Relaxed structures from a DFT study of Al(C2H5)3Br adsorbed on Al-terminated D023-ZrAl3(110)

They can include metastable forms and reference structures, such as a clean host or a free molecule. Learned potentials proposed many of the starting structures, and made any amorphous part.

A slab (Al67BrC6H15Zr18), relaxed in rev-vdW-DF2 with the first 48 atoms held:
107
Lattice="12.1265 0 0 -0.2084 12.1247 0 0 0 27.5" pbc="T T F"
Al 6.063 0 6
Al 0.993 1.01 6
Al 8.05 2.021 6
Al 2.979 3.031 6
Al 10.036 4.042 6
Al 4.966 5.052 6
Al -0.104 6.062 6
Al 6.952 7.073 6
Al 1.882 8.083 6
Al 8.938 9.094 6
Al 3.869 10.104 6
Al 10.925 11.114 6
Al 3.529 0.505 7.417
Zr 10.662 1.439 7.417
Zr 5.437 2.602 7.417
Al 0.444 3.537 7.417
Al 7.502 4.546 7.417
Zr 2.508 5.481 7.417
Zr 9.41 6.644 7.417
Al 4.416 7.579 7.417
Al 11.474 8.588 7.417
Zr 6.481 9.523 7.417
Zr 1.256 10.685 7.417
Al 8.389 11.62 7.417
Al 6.063 0 8.834
Al 0.993 1.01 8.834
Al 8.05 2.021 8.834
Al 2.979 3.031 8.834
Al 10.036 4.042 8.834
Al 4.966 5.052 8.834
Al -0.104 6.062 8.834
Al 6.952 7.073 8.834
Al 1.882 8.083 8.834
Al 8.938 9.094 8.834
Al 3.869 10.104 8.834
Al 10.925 11.114 8.834
Zr 3.451 0.581 10.25
Al 10.584 1.516 10.25
Al 5.515 2.525 10.25
Zr 0.522 3.46 10.25
Zr 7.423 4.623 10.25
Al 2.43 5.558 10.25
Al 9.488 6.567 10.25
Zr 4.495 7.502 10.25
Zr 11.396 8.665 10.25
Al 6.403 9.599 10.25
Al 1.334 10.608 10.25
Zr 8.467 11.543 10.25
Al 6.064 0.003 11.586
Al 8.046 2.02 11.587
Al 10.034 4.04 11.588
Al -0.1 6.063 11.588
Al 1.882 8.078 11.589
Al 3.868 10.102 11.587
Al 0.994 1.01 11.697
Al 2.968 3.018 11.706
Al 4.978 5.065 11.704
Al 6.956 7.076 11.683
Al 8.957 9.112 11.722
Al 10.907 11.096 11.721
Zr 10.641 1.446 13.042
Zr 5.434 2.604 13.04
Zr 2.511 5.474 13.048
Zr 9.433 6.633 13.041
Zr 6.47 9.544 13.041
Zr 1.264 10.661 13.041
Al 3.453 0.574 13.427
Al 0.515 3.461 13.443
Al 7.411 4.63 13.418
Al 4.503 7.489 13.42
Al 11.42 8.64 13.418
Al 8.444 11.565 13.422
Al 6.053 0.016 14.237
Al 8.031 2.035 14.239
Al 10.03 4.039 14.238
Al -0.087 6.05 14.243
Al 1.898 8.063 14.242
Al 3.868 10.098 14.238
Al 0.965 0.978 14.476
Al 6.997 7.117 14.461
Al 8.957 9.111 14.539
Al 10.909 11.095 14.537
Al 2.968 3.012 14.584
Al 4.953 5.038 14.618
H 3.864 2.455 16.467
H 2.513 3.731 16.596
H 1.482 1.289 16.848
C 3.032 2.872 17.077
Br 5.386 5.493 17.051
H 6.727 2.544 17.4
H 5.614 1.186 17.629
C 2.089 1.809 17.624
H 2.343 6.35 17.924
H 2.647 1.02 18.153
C 6.289 1.878 18.163
H 1.367 2.243 18.333
H 1.181 5.055 18.261
Al 4.085 3.814 18.546
H 7.112 1.267 18.57
C 1.878 5.766 18.737
C 5.547 2.678 19.247
H 1.262 6.466 19.326
C 2.933 5.04 19.59
H 6.266 3.308 19.802
H 5.131 1.984 20.002
H 3.566 5.779 20.113
H 2.434 4.468 20.394

A slab (Al67BrC6H15Zr18), relaxed in rev-vdW-DF2 with the first 48 atoms held:
107
Lattice="12.1265 0 0 -0.2084 12.1247 0 0 0 27.5" pbc="T T F"
Al 6.063 0 6
Al 0.993 1.01 6
Al 8.05 2.021 6
Al 2.979 3.031 6
Al 10.036 4.042 6
Al 4.966 5.052 6
Al -0.104 6.062 6
Al 6.952 7.073 6
Al 1.882 8.083 6
Al 8.938 9.094 6
Al 3.869 10.104 6
Al 10.925 11.114 6
Al 3.529 0.505 7.417
Zr 10.662 1.439 7.417
Zr 5.437 2.602 7.417
Al 0.444 3.537 7.417
Al 7.502 4.546 7.417
Zr 2.508 5.481 7.417
Zr 9.41 6.644 7.417
Al 4.416 7.579 7.417
Al 11.474 8.588 7.417
Zr 6.481 9.523 7.417
Zr 1.256 10.685 7.417
Al 8.389 11.62 7.417
Al 6.063 0 8.834
Al 0.993 1.01 8.834
Al 8.05 2.021 8.834
Al 2.979 3.031 8.834
Al 10.036 4.042 8.834
Al 4.966 5.052 8.834
Al -0.104 6.062 8.834
Al 6.952 7.073 8.834
Al 1.882 8.083 8.834
Al 8.938 9.094 8.834
Al 3.869 10.104 8.834
Al 10.925 11.114 8.834
Zr 3.451 0.581 10.25
Al 10.584 1.516 10.25
Al 5.515 2.525 10.25
Zr 0.522 3.46 10.25
Zr 7.423 4.623 10.25
Al 2.43 5.558 10.25
Al 9.488 6.567 10.25
Zr 4.495 7.502 10.25
Zr 11.396 8.665 10.25
Al 6.403 9.599 10.25
Al 1.334 10.608 10.25
Zr 8.467 11.543 10.25
Al 6.063 0.001 11.585
Al 8.046 2.02 11.585
Al 10.038 4.042 11.583
Al -0.103 6.062 11.587
Al 1.88 8.079 11.587
Al 3.868 10.106 11.585
Al 1.004 1.022 11.72
Al 2.967 3.02 11.705
Al 4.977 5.063 11.723
Al 6.949 7.07 11.701
Al 8.954 9.108 11.709
Al 10.912 11.101 11.72
Zr 10.643 1.452 13.043
Zr 5.433 2.59 13.038
Zr 9.417 6.643 13.045
Zr 6.48 9.532 13.039
Zr 1.268 10.667 13.043
Zr 2.501 5.475 13.051
Al 3.466 0.55 13.406
Al 0.486 3.478 13.4
Al 11.425 8.644 13.407
Al 8.447 11.57 13.408
Al 7.375 4.662 13.47
Al 4.54 7.45 13.493
Al 6.059 0.002 14.233
Al 8.033 2.039 14.231
Al 10.017 4.047 14.229
Al -0.103 6.059 14.236
Al 1.903 8.069 14.236
Al 3.877 10.083 14.231
Al 0.992 1.011 14.521
Al 2.932 2.991 14.483
Al 8.975 9.129 14.5
Al 10.918 11.107 14.527
Al 7.021 7.152 14.625
Al 4.902 4.967 14.727
H 6.213 4.844 16.727
C 5.113 4.91 16.805
H 4.699 5.914 17.002
H 4.795 2.781 17.081
H 7.697 3.247 17.319
H 3.332 3.768 17.294
H 8.787 4.647 17.274
Br 7.151 7.595 17.263
C 4.418 3.733 17.487
C 8.353 3.882 17.941
H 9.182 3.239 18.278
H 4.537 3.687 18.586
Al 6.16 5.784 18.601
C 7.585 4.52 19.11
H 4.114 7.186 19.215
H 7.157 3.732 19.755
H 8.29 5.073 19.758
C 4.818 6.573 19.806
H 4.209 5.766 20.251
H 6.024 8.268 20.513
C 5.443 7.428 20.924
H 6.128 6.838 21.553
H 4.681 7.858 21.592

A slab (Al67BrC6H15Zr18), relaxed in rev-vdW-DF2 with the first 48 atoms held:
107
Lattice="12.1265 0 0 -0.2084 12.1247 0 0 0 27.5" pbc="T T F"
Al 6.063 0 6
Al 0.993 1.01 6
Al 8.05 2.021 6
Al 2.979 3.031 6
Al 10.036 4.042 6
Al 4.966 5.052 6
Al -0.104 6.062 6
Al 6.952 7.073 6
Al 1.882 8.083 6
Al 8.938 9.094 6
Al 3.869 10.104 6
Al 10.925 11.114 6
Al 3.529 0.505 7.417
Zr 10.662 1.439 7.417
Zr 5.437 2.602 7.417
Al 0.444 3.537 7.417
Al 7.502 4.546 7.417
Zr 2.508 5.481 7.417
Zr 9.41 6.644 7.417
Al 4.416 7.579 7.417
Al 11.474 8.588 7.417
Zr 6.481 9.523 7.417
Zr 1.256 10.685 7.417
Al 8.389 11.62 7.417
Al 6.063 0 8.834
Al 0.993 1.01 8.834
Al 8.05 2.021 8.834
Al 2.979 3.031 8.834
Al 10.036 4.042 8.834
Al 4.966 5.052 8.834
Al -0.104 6.062 8.834
Al 6.952 7.073 8.834
Al 1.882 8.083 8.834
Al 8.938 9.094 8.834
Al 3.869 10.104 8.834
Al 10.925 11.114 8.834
Zr 3.451 0.581 10.25
Al 10.584 1.516 10.25
Al 5.515 2.525 10.25
Zr 0.522 3.46 10.25
Zr 7.423 4.623 10.25
Al 2.43 5.558 10.25
Al 9.488 6.567 10.25
Zr 4.495 7.502 10.25
Zr 11.396 8.665 10.25
Al 6.403 9.599 10.25
Al 1.334 10.608 10.25
Zr 8.467 11.543 10.25
Al 6.064 0.003 11.587
Al 8.045 2.02 11.588
Al 10.034 4.04 11.588
Al -0.101 6.063 11.588
Al 1.882 8.079 11.588
Al 3.867 10.102 11.588
Al 0.993 1.01 11.696
Al 2.968 3.019 11.705
Al 4.978 5.065 11.704
Al 6.956 7.077 11.683
Al 8.957 9.112 11.723
Al 10.907 11.096 11.722
Zr 10.639 1.446 13.042
Zr 5.432 2.604 13.043
Zr 2.51 5.475 13.045
Zr 9.432 6.633 13.041
Zr 6.47 9.545 13.041
Zr 1.263 10.662 13.042
Al 3.453 0.573 13.432
Al 0.515 3.461 13.437
Al 7.41 4.631 13.42
Al 4.503 7.489 13.419
Al 11.419 8.641 13.421
Al 8.443 11.566 13.421
Al 6.052 0.017 14.241
Al 8.03 2.036 14.24
Al 10.03 4.04 14.238
Al -0.087 6.051 14.241
Al 1.898 8.064 14.241
Al 3.867 10.098 14.238
Al 0.964 0.979 14.475
Al 6.995 7.117 14.461
Al 8.956 9.111 14.54
Al 10.907 11.096 14.537
Al 2.965 3.012 14.584
Al 4.952 5.039 14.619
H 3.803 2.495 16.518
H 2.457 3.784 16.545
H 1.42 1.337 16.843
C 2.95 2.94 17.076
Br 5.38 5.492 17.053
C 1.973 1.908 17.625
H 6.559 2.488 17.618
H 2.31 6.484 17.677
H 5.385 1.194 17.912
H 1.091 5.24 17.999
H 2.494 1.155 18.237
H 1.206 2.383 18.256
C 6.067 1.902 18.414
C 1.774 5.957 18.486
Al 3.933 3.943 18.552
H 6.85 1.296 18.901
H 1.14 6.704 18.993
C 5.317 2.812 19.403
C 2.749 5.254 19.445
H 6.037 3.455 19.939
H 3.365 6.006 19.97
H 4.842 2.195 20.189
H 2.181 4.74 20.243

A slab (Al67BrC6H15Zr18), relaxed in rev-vdW-DF2 with the first 48 atoms held:
107
Lattice="12.1265 0 0 -0.2084 12.1247 0 0 0 27.5" pbc="T T F"
Al 6.063 0 6
Al 0.993 1.01 6
Al 8.05 2.021 6
Al 2.979 3.031 6
Al 10.036 4.042 6
Al 4.966 5.052 6
Al -0.104 6.062 6
Al 6.952 7.073 6
Al 1.882 8.083 6
Al 8.938 9.094 6
Al 3.869 10.104 6
Al 10.925 11.114 6
Al 3.529 0.505 7.417
Zr 10.662 1.439 7.417
Zr 5.437 2.602 7.417
Al 0.444 3.537 7.417
Al 7.502 4.546 7.417
Zr 2.508 5.481 7.417
Zr 9.41 6.644 7.417
Al 4.416 7.579 7.417
Al 11.474 8.588 7.417
Zr 6.481 9.523 7.417
Zr 1.256 10.685 7.417
Al 8.389 11.62 7.417
Al 6.063 0 8.834
Al 0.993 1.01 8.834
Al 8.05 2.021 8.834
Al 2.979 3.031 8.834
Al 10.036 4.042 8.834
Al 4.966 5.052 8.834
Al -0.104 6.062 8.834
Al 6.952 7.073 8.834
Al 1.882 8.083 8.834
Al 8.938 9.094 8.834
Al 3.869 10.104 8.834
Al 10.925 11.114 8.834
Zr 3.451 0.581 10.25
Al 10.584 1.516 10.25
Al 5.515 2.525 10.25
Zr 0.522 3.46 10.25
Zr 7.423 4.623 10.25
Al 2.43 5.558 10.25
Al 9.488 6.567 10.25
Zr 4.495 7.502 10.25
Zr 11.396 8.665 10.25
Al 6.403 9.599 10.25
Al 1.334 10.608 10.25
Zr 8.467 11.543 10.25
Al 8.052 2.022 11.588
Al 10.037 4.041 11.587
Al 12.02 6.059 11.587
Al 1.883 8.085 11.587
Al 3.868 10.104 11.586
Al 5.852 12.123 11.586
Al 1.007 1.025 11.706
Al 2.966 3.018 11.72
Al 4.976 5.062 11.717
Al 6.94 7.059 11.703
Al 8.945 9.1 11.707
Al 10.918 11.107 11.707
Zr 10.666 1.443 13.046
Zr 5.452 2.586 13.044
Zr 2.492 5.496 13.044
Zr 9.409 6.633 13.045
Zr 6.469 9.523 13.04
Zr 1.261 10.689 13.04
Al 3.478 0.563 13.411
Al 0.502 3.489 13.408
Al 7.441 4.593 13.414
Al 4.466 7.519 13.414
Al 11.363 8.697 13.474
Al 8.502 11.508 13.481
Al 8.061 2.002 14.239
Al 10.035 4.037 14.238
Al 12.012 6.078 14.239
Al 1.865 8.095 14.238
Al 3.865 10.103 14.236
Al 5.871 12.113 14.238
Al 1.026 1.047 14.498
Al 2.974 3.026 14.526
Al 4.965 5.051 14.517
Al 6.92 7.039 14.49
Al 8.877 9.03 14.612
Al 10.972 11.153 14.658
H 8.379 9.921 16.515
H 9.691 8.588 16.618
H 7.264 7.442 16.75
C 8.784 9.045 17.066
Br 11.327 11.314 17.154
H 8.585 0.551 17.457
C 7.741 8.058 17.553
H 7.023 11.544 17.645
H 0.112 8.334 18.059
H 6.913 8.574 18.063
C 7.904 0.098 18.199
H 10.918 7.167 18.242
H 8.18 7.333 18.256
H 7.273 0.912 18.595
Al 9.661 10.053 18.612
C 11.598 7.83 18.803
C 8.473 11.481 19.3
H 0.127 7.177 19.403
C 10.826 8.846 19.664
H 9.28 0.077 19.884
H 7.763 11.042 20.025
H 11.535 9.445 20.261
H 10.206 8.309 20.407

A slab (Al67BrC6H15Zr18), relaxed in rev-vdW-DF2 with the first 48 atoms held:
107
Lattice="12.1265 0 0 -0.2084 12.1247 0 0 0 27.5" pbc="T T F"
Al 6.063 0 6
Al 0.993 1.01 6
Al 8.05 2.021 6
Al 2.979 3.031 6
Al 10.036 4.042 6
Al 4.966 5.052 6
Al -0.104 6.062 6
Al 6.952 7.073 6
Al 1.882 8.083 6
Al 8.938 9.094 6
Al 3.869 10.104 6
Al 10.925 11.114 6
Al 3.529 0.505 7.417
Zr 10.662 1.439 7.417
Zr 5.437 2.602 7.417
Al 0.444 3.537 7.417
Al 7.502 4.546 7.417
Zr 2.508 5.481 7.417
Zr 9.41 6.644 7.417
Al 4.416 7.579 7.417
Al 11.474 8.588 7.417
Zr 6.481 9.523 7.417
Zr 1.256 10.685 7.417
Al 8.389 11.62 7.417
Al 6.063 0 8.834
Al 0.993 1.01 8.834
Al 8.05 2.021 8.834
Al 2.979 3.031 8.834
Al 10.036 4.042 8.834
Al 4.966 5.052 8.834
Al -0.104 6.062 8.834
Al 6.952 7.073 8.834
Al 1.882 8.083 8.834
Al 8.938 9.094 8.834
Al 3.869 10.104 8.834
Al 10.925 11.114 8.834
Zr 3.451 0.581 10.25
Al 10.584 1.516 10.25
Al 5.515 2.525 10.25
Zr 0.522 3.46 10.25
Zr 7.423 4.623 10.25
Al 2.43 5.558 10.25
Al 9.488 6.567 10.25
Zr 4.495 7.502 10.25
Zr 11.396 8.665 10.25
Al 6.403 9.599 10.25
Al 1.334 10.608 10.25
Zr 8.467 11.543 10.25
Al 6.065 0.001 11.588
Al 8.054 2.022 11.588
Al 10.035 4.038 11.588
Al -0.103 6.065 11.588
Al 1.883 8.088 11.588
Al 3.865 10.103 11.587
Al 1.005 1.023 11.705
Al 2.98 3.031 11.697
Al 4.984 5.07 11.722
Al 6.934 7.054 11.723
Al 8.934 9.089 11.683
Al 10.912 11.101 11.704
Zr 10.667 1.437 13.044
Zr 5.46 2.595 13.042
Zr 2.501 5.504 13.042
Zr 9.421 6.622 13.041
Zr 6.459 9.533 13.041
Zr 1.254 10.691 13.044
Al 3.457 0.58 13.436
Al 0.52 3.468 13.434
Al 7.447 4.6 13.421
Al 4.472 7.525 13.421
Al 11.388 8.677 13.418
Al 8.481 11.535 13.42
Al 6.069 0.001 14.238
Al 8.069 2.005 14.241
Al 10.047 4.025 14.241
Al -0.103 6.068 14.238
Al 1.866 8.103 14.24
Al 3.851 10.115 14.241
Al 3.009 3.062 14.475
Al 4.983 5.07 14.537
Al 6.935 7.055 14.54
Al 8.895 9.049 14.461
Al 1.008 1.028 14.585
Al 10.939 11.127 14.618
H 1.531 0.237 16.531
H 0.185 1.526 16.535
H 2.57 2.681 16.847
C 1.044 1.075 17.078
Br 10.505 10.673 17.051
C 2.027 2.099 17.628
H 1.435 9.617 17.614
H 9.572 1.545 17.698
H 2.679 10.84 17.919
H 10.763 2.823 17.992
H 2.804 1.616 18.242
H 1.515 2.844 18.257
C 1.997 10.128 18.415
C 10.085 2.111 18.495
Al 0.078 0.052 18.553
H 2.631 9.368 18.901
H 9.318 2.715 19.008
C 1.054 10.837 19.403
C 10.846 1.177 19.451
H 0.439 10.089 19.934
H 10.131 0.529 19.989
H 11.341 1.775 20.24
H 1.648 11.334 20.192
